## formation of solid TiSi$_{2}$ from gaseous Ti(N(CH$_{3}$)$_{2}$)4 and 2 SiH$_{4}$ with 4 HCN, 6 H$_{2}$ and 4 CH$_{4}$ as gaseous by-products
ωB97M-V with measured sublimation enthalpies and rev-vdW-DF2's formation energy of the solid results
remark: this method missed its lab check
reaction enthalpy ΔH at T = 298 K: 2.72 eV

## the reaction Cu(hfac)(vtms)(g) + 3 Al(C2H5)3(g) → CuAl2(s) + Al(C2H5)2(hfac)(g) + vtms(g) + 7 C2H4(g) + 7/2 H2(g), hfac: hexafluoroacetylacetonate, vtms: vinyltrimethylsilane, SiC5H12
CCSD(T) with measured sublimation enthalpies and rev-vdW-DF2's formation energy of the solid results
reaction enthalpy ΔH at T = 298 K: 3.11 eV

## net deposition reaction MoBr$_{4}$ (g) + 12 SiHCl$_{3}$ (g) -> MoSi$_{2}$ (s) + 4 SiBrCl$_{3}$ (g) + 6 SiCl$_{4}$ (g) + 6 H$_{2}$ (g)
CCSD(T) with measured sublimation enthalpies and rev-vdW-DF2's formation energy of the solid results
reaction enthalpy ΔH at T = 298 K: -4.60 eV

## reaction Rh(acac)(cod)(g) → Rh(s) + Hacac(g) + 4 C2H2(g) + 3/2 H2(g), Hacac: acetylacetone (enol), acac: acetylacetonate, cod: 1,5-cyclooctadiene
ωB97M(2) with measured sublimation enthalpies results
remark: the same calculation in ωB97M-V missed its lab check
reaction enthalpy ΔH at T = 298 K: 8.80 eV